Calculated properties

## CdZn3SSeTe2 in Amm2
Stillinger-Weber (force field) results
bulk modulus K: 67 GPa